Computed values

Rb2Po (I4/mmm) / HSE / computed energy gap: 2.2 eV
SnHf2S6 (P-3m1) / mBEEF (remark: doubtful: it includes the strain energy of another functional's geometry) / ΔEf: -1.3 eV atom⁻¹